Simulation summary

| compound | symmetry | case | method | bond length N-N (at the defect) [Å] |
|---|---|---|---|---|
| BN | F-43m | interstitial N, charge 0, D2 but nearly D2d symmetry | PBEsol at r²SCAN's lattice | 1.273 |